First-principles data

AM05+SOC predicts that NaAu in Fd-3m, #227 has a calculated VBM–CBM gap of 0.00 eV.